Calculated properties

Formula & Space group & System & Method & Remark & Conduction band minimum below the vacuum level [eV] & expt. \\
\hline
B$_{4}$N$_{3}$P & R$\bar{3}$m & free-standing 2D crystal, number of layers: 3 & r2SCAN+D3(BJ) & doubtful & 2.82 & - \\
rutile tin dioxide & - & (110) slab, film thickness 6.8 Å & DFT (PBEsol) & - & 6.54 & SnO2 (P42/mnm): electron affinity 4.9 eV \\
Al$_{2}$GaInN$_{4}$ & P3m1 & (11$\bar{2}$0) slab, film thickness 6.5 Å & HSE06@PBE & - & 3.80 & - \\
cesium chloride & Pm$\bar{3}$m & (110) slab, film thickness 16.8 Å & PBE+D4 & - & 0.90 & - \\
Ga$_{2}$SeTe & P$\bar{3}$m1 & free-standing 2D crystal, number of layers: 3 & PBE+D3(BJ) & doubtful & 4.35 & - \\
Al2NP & P3m1 & (11-20) surface, 5.2 Å film & DFT (PBE) & - & 3.92 & - \\
Bi$_{2}$Sb$_{2}$Se$_{3}$Te$_{3}$ & Cm & free-standing 2D crystal, number of layers: 2 & DFT (LDA) & doubtful & 4.99 & - \\
MoSSe & Cm & free-standing 2D crystal, layer number N = 1 & r2SCAN+D3(BJ) & doubtful & 3.96 & - \\
Sn2GeSe6 & P-31m & sheet, 2 layers & PBE+D3(BJ) & - & 5.45 & - \\
PdPtS$_{2}$Se$_{2}$ & P2$_{1}$/c & (001) slab, film thickness 11.3 Å & TPSS & - & 4.53 & - \\
chalcopyrite zinc tin phosphide & - & (110) slab, film thickness 6.0 Å & DFT (PBEsol) & - & 5.09 & ZnSnP2 (chalcopyrite, I-42d): electron affinity 4.25 eV \\
Bi2Sb2SeTe5 & - & sheet & DFT (PBE) & doubtful & 4.50 & - \\